First-principles data

F-exchanged OH,H-co-terminated Si(100)-(2×1) (one OH and one H per dimer, every OH on the same side of the row) with 1.7 OH per nm² converted to F, removal of one surface atom as SiF2(g), 1.18 nm² supercell by RPBE//r²SCAN+rVV10 (remark: not checked against measurements; an upper bound) → E$_{removal}$ (easiest site found, any ligands from the surface) 4.04 eV